## magnesium aluminum oxide (MgAl2O4) (space group R3m), under biaxial strain of -1.5% in the (0001) plane, other dimensions fixed
GGA-PBE results
hole conductivity effective mass (directional harmonic mean): 1.642 mₑ
ΔE vs. the undeformed cell: 6.913 meV/atom
direction-averaged in-plane stress σ_ip (positive for tension): -7.425 GPa

## rock-salt SrS (space group Fm-3m)
PBEsol+D3(BJ) results
hole conductivity effective mass (directional harmonic mean): 0.486 mₑ

## NaLaPb2O6 (space group I-42m)
mBJ results
hole conductivity effective mass (directional harmonic mean): 0.737 mₑ

## ZrSiN2O (space group Cc)
GGA-PBE results
remark: doubtful
hole conductivity effective mass (directional harmonic mean): 1.893 mₑ

## W2Mo2S3Se5 (space group P3m1), -3% biaxial strain parallel to (0001)
GFN1-xTB (tight binding) results
hole conductivity effective mass (directional harmonic mean): 1.224 mₑ
ΔE vs. the undeformed cell: 20.74 meV/atom
direction-averaged in-plane stress σ_ip (positive for tension): -6.288 GPa

## ordered Sn0.125Si0.875C (space group P3m1), -1.2% biaxial strain parallel to (0001)
r2SCAN meta-GGA results
hole conductivity effective mass (directional harmonic mean): 0.603 mₑ
ΔE vs. the undeformed cell: 5.689 meV/atom
direction-averaged in-plane stress σ_ip (positive for tension): -7.077 GPa

## beta-LAH, uniaxial [001] strain of -1%
GGA-PBEsol results
hole conductivity effective mass (directional harmonic mean): 0.995 mₑ
ΔE vs. the undeformed cell: 0.221 meV/atom
uniaxial tensile stress (negative in compression): -0.578 GPa

## Ca5OSe4 (space group I4/mmm)
PBE+D3 results
hole conductivity effective mass (directional harmonic mean): 0.444 mₑ

## InGaSeTe, sheet, -1.2% biaxial strain in its plane
GGA-PBE results
hole conductivity effective mass (directional harmonic mean): 0.197 mₑ

## titanium(IV) sulfide (TiS2) (space group P63mc), in the SnS2 lattice
GGA-PBE results
hole conductivity effective mass (directional harmonic mean): 0.743 mₑ

## MgZn4O5 (space group P63mc)
GGA-PBEsol results
hole conductivity effective mass (directional harmonic mean): 0.834 mₑ
energy relative to the P3m1 ordering with 20% unlike pairs: 0.163 meV/atom

## BaMgTe2O7 (space group Ama2), +1.5% uniaxial strain along [100]
r2SCAN meta-GGA results
remark: doubtful
hole conductivity effective mass (directional harmonic mean): 1.943 mₑ

## YAl4N5 (space group I4/m)
GGA-PBE results
hole conductivity effective mass (directional harmonic mean): 0.451 mₑ
polycrystalline shear modulus in the Voigt-Reuss-Hill approximation: 119.5 GPa
Hill Young's modulus E_H: 300.8 GPa
c11: 423.1 GPa
c12: 127.4 GPa

## HfSi3O8 (space group C2)
GGA-PBE results
remark: doubtful
hole conductivity effective mass (directional harmonic mean): 4.870 mₑ

## PbCdS2 (space group P3m1)
DFT-LDA results
remark: doubtful
hole conductivity effective mass (directional harmonic mean): 0.625 mₑ

## In4V2O7 (space group P-3m1)
r2SCAN meta-GGA results
hole conductivity effective mass (directional harmonic mean): 0.199 mₑ

## LiScSe2 (space group Imma)
r2SCAN meta-GGA results
hole conductivity effective mass (directional harmonic mean): 0.402 mₑ

## Zn6S3SeTe2 (space group P3m1)
PW91 results
hole conductivity effective mass (directional harmonic mean): 0.290 mₑ

## ZrPtS2Se2 (space group Pm)
r2SCAN+D3(BJ) results
remark: doubtful
hole conductivity effective mass (directional harmonic mean): 0.622 mₑ

## SnGeSi2O8 (space group P3)
GLLB-SC results
hole conductivity effective mass (directional harmonic mean): 3.010 mₑ

## CaPbSn2O6 (space group P4/mmm)
MS2 results
remark: doubtful
hole conductivity effective mass (directional harmonic mean): 1.666 mₑ

## Sc4In3N7 (space group C2/m)
optB88-vdW results
hole conductivity effective mass (directional harmonic mean): 0.466 mₑ

## Pb2LaNbO6 (space group Pmm2)
GGA-PBE results
remark: doubtful
hole conductivity effective mass (directional harmonic mean): 1.008 mₑ

## Ag2TaAsO6 (space group R-3)
GGA-PBEsol results
hole conductivity effective mass (directional harmonic mean): 1.842 mₑ